ωB97M-V/SMD//B3LYP-D4 gives Sn–O bond cleavage in Sn(OH)$_3$-OSn(OH)$_3$ (a cluster model of SnO$_2$) by aqueous NH$_2$OH attacking through its O atom (3 further explicit waters, etchant at 1 mol/L, a path on which the metal first binds the new group) (remark: this method missed its lab check; includes the metal's uptake of water; the metal may hold too few waters; forms with a further bridge, which can be much lower, were left out) an electronic energy of the third intermediate relative to the separated reactants (with the bond whole and a new group other than water on the metal) of -131.5 kJ/mol and an electronic energy of the product complex relative to the separated reactants of -140.3 kJ/mol.